Calculated properties

Calculations on stannite CuZn₂InSe₄ with r2SCAN with spin-orbit coupling yield a valley splitting at the valence band maximum (r2SCAN) of 0.000 meV. With r2SCAN with spin-orbit coupling, we obtain for LiSrAs in Pnma a valley splitting at the valence band maximum (r2SCAN) of 0.000 meV. With r2SCAN with spin-orbit coupling, we obtain for Cs₂LiYBi₂ in P4̄m2 a valley splitting at the valence band maximum (r2SCAN) of 355 meV. With r2SCAN with spin-orbit coupling, we obtain for MgReH9 in R3 a valley splitting at the valence band maximum (r2SCAN) of 0.000 meV.